LiIn3 in I4/mmm | r²SCAN | density of states within about 0.2 eV of the Fermi energy: 0.337 states/eV per atom | Fermi-surface average of vF: 12.16 10⁵ m/s
LuCoC2 in Amm2, [001], [010] shear strain component = +1.5% | SCAN+rVV10 | density of states within about 0.2 eV of the Fermi energy: 0.348 states/eV per atom | strain energy: 1.136 meV per atom | shear stress: 2.252 GPa
ZrCuAg in I4mm | r2SCAN+SOC | density of states within about 0.2 eV of the Fermi energy: 0.510 states/eV per atom | Fermi-surface average of vF: 2.741 10⁵ m/s
V5Si in Cmmm | GGA-PBEsol | density of states within about 0.2 eV of the Fermi energy: 0.957 states/eV per atom | Voigt–Reuss–Hill shear modulus: 62.64 GPa | Young's modulus (Voigt–Reuss–Hill average): 170.4 GPa | ν (Hill average): 0.360 | longitudinal sound speed in the polycrystalline material: 6.841 km/s | transverse wave speed cT in a polycrystalline solid: 3.196 km/s
B2 RuAl in Pm-3m, -1% biaxial strain in the (110) plane | vdW-DF-cx | density of states within about 0.2 eV of the Fermi energy: 0.788 states/eV per atom | Fermi-surface average of vF: 5.583 10⁵ m/s | strain energy: 3.378 meV per atom | average in-plane stress (tensile positive): -4.218 GPa
MgCeSn in I4/mmm | r²SCAN | density of states within about 0.2 eV of the Fermi energy: 1.631 states/eV per atom | spin polarization near EF: 82.93 % | Voigt–Reuss–Hill shear modulus: 38.19 GPa | Young's modulus (Voigt–Reuss–Hill average): 92.39 GPa | elastic stiffness constant C11: 98.55 GPa | elastic stiffness constant C12: 42.56 GPa
PtAu3 in P-6m2 | optPBE-vdW | density of states within about 0.2 eV of the Fermi energy: 0.398 states/eV per atom | Fermi-surface average of vF: 8.849 10⁵ m/s | direction-averaged ωp: 6.971 eV | free-carrier plasma energy in the ab plane: 7.338 eV | Drude plasma frequency for light polarized along c: 6.170 eV | mean ρ0 × λ over crystal directions: 9.359 10⁻¹⁶ Ω m²
LaCoAl6 in P4/mmm | LDA | density of states within about 0.2 eV of the Fermi energy: 0.412 states/eV per atom
InGaB2As3Sb in Cm | LDA | density of states within about 0.2 eV of the Fermi energy: 0.070 states/eV per atom
Ti2C in P-31m | r²SCAN | density of states within about 0.2 eV of the Fermi energy: 0.982 states/eV per atom
Zn2Al in P-3m1 | LDA (remark: doubtful: the k-mesh, or the interpolation on it, may be too coarse) | density of states within about 0.2 eV of the Fermi energy: 0.218 states/eV per atom
Ga3PSb2 in P3m1, on the lattice of Ga3PAs2 | r²SCAN | density of states within about 0.2 eV of the Fermi energy: 0.017 states/eV per atom
NbZrCu2 in P4mm | r2SCAN+SOC | density of states within about 0.2 eV of the Fermi energy: 0.421 states/eV per atom | Fermi-surface average of vF: 4.666 10⁵ m/s
Ta2Te in P4/nmm | r2SCAN+D3(BJ) | density of states within about 0.2 eV of the Fermi energy: 0.701 states/eV per atom
YFe2GeSi in I4mm, biaxial ε∥ = +0.75%, (001) plane | r2SCAN+SOC | density of states within about 0.2 eV of the Fermi energy: 0.575 states/eV per atom
Sc2TiAl in Fm-3m | LDA | density of states within about 0.2 eV of the Fermi energy: 1.240 states/eV per atom | Fermi-surface average of vF: 2.395 10⁵ m/s | spin polarization near EF: 41.67 % | largest local magnetic moment (spin contribution): 1.336 Bohr magnetons
TiNiCuAl in F-43m, biaxial ε∥ = -1%, (001) plane | LDA | density of states within about 0.2 eV of the Fermi energy: 0.515 states/eV per atom | Fermi-surface average of vF: 3.115 10⁵ m/s
rock-salt ZrC, -1% uniaxial deformation along [111] | HSEsol | density of states within about 0.2 eV of the Fermi energy: 0.106 states/eV per atom | strain energy: 1.726 meV per atom | uniaxial stress σ (positive in tension): -4.314 GPa
LiGaTe2 in P3m1 | PBEsol+D3(BJ) | density of states within about 0.2 eV of the Fermi energy: 0.224 states/eV per atom | Fermi-surface average of vF: 3.540 10⁵ m/s
IrCu in P4/nmm, on the lattice of AgCu | r²SCAN | density of states within about 0.2 eV of the Fermi energy: 0.697 states/eV per atom | Fermi-surface average of vF: 3.264 10⁵ m/s | direction-averaged ωp: 4.249 eV | free-carrier plasma energy in the ab plane: 4.331 eV | Drude plasma frequency for light polarized along c: 4.081 eV | mean ρ0 × λ over crystal directions: 11.60 10⁻¹⁶ Ω m²
SnGeSi in P3m1, biaxial ε∥ = +1%, (0001) plane | GGA-PBEsol | density of states within about 0.2 eV of the Fermi energy: 0.047 states/eV per atom | strain energy: 2.195 meV per atom | average in-plane stress (tensile positive): 1.359 GPa
ScBiS2 in C2/c | OFR2 | density of states within about 0.2 eV of the Fermi energy: 0.128 states/eV per atom
TaNbMn in Imma, lattice fixed to that of TaVMn | GGA-PBEsol | density of states within about 0.2 eV of the Fermi energy: 1.128 states/eV per atom
SrZrPd2 in P4/mmm, biaxial ε∥ = -1%, (001) plane | PBEsol+SOC | density of states within about 0.2 eV of the Fermi energy: 0.672 states/eV per atom | Fermi-surface average of vF: 3.944 10⁵ m/s
SrCo3Ga2 in P6/mmm | LDA | density of states within about 0.2 eV of the Fermi energy: 1.264 states/eV per atom | spin polarization near EF: -49.51 % | largest local magnetic moment (spin contribution): 0.484 Bohr magnetons
Rh2PdZn3 in P4/mmm | BEEF-vdW | density of states within about 0.2 eV of the Fermi energy: 0.435 states/eV per atom
Cu2Fe2Te3S in C2 | AM05 (remark: not the ground state) | density of states within about 0.2 eV of the Fermi energy: 0.825 states/eV per atom | spin polarization near EF: -20.29 % | largest local magnetic moment (spin contribution): 2.273 Bohr magnetons
Sc3PdGa2 in P4/mmm | r²SCAN | density of states within about 0.2 eV of the Fermi energy: 0.394 states/eV per atom | direction-averaged ωp: 3.654 eV | free-carrier plasma energy in the ab plane: 3.865 eV | Drude plasma frequency for light polarized along c: 3.189 eV | mean ρ0 × λ over crystal directions: 19.27 10⁻¹⁶ Ω m² | product of resistivity and electron mean free path in the ab plane: 16.96 10⁻¹⁶ Ω m²
Sc2HfCu in P4/mmm, -1% uniaxial strain along [001] | HSE12s+SOC | density of states within about 0.2 eV of the Fermi energy: 0.892 states/eV per atom | Fermi-surface average of vF: 2.722 10⁵ m/s | strain energy: 0.612 meV per atom | uniaxial stress σ (positive in tension): -1.070 GPa
Ba2Hg3Ga in Pmm2, lattice fixed to that of Ba2Ag3Ga | HISS (remark: doubtful) | density of states within about 0.2 eV of the Fermi energy: 0.615 states/eV per atom
Au2Sb in P63/mmc | LDA (VWN) | density of states within about 0.2 eV of the Fermi energy: 0.348 states/eV per atom
CaLaCuGa in F-43m | MS2 | density of states within about 0.2 eV of the Fermi energy: 0.665 states/eV per atom | Fermi-surface average of vF: 4.482 10⁵ m/s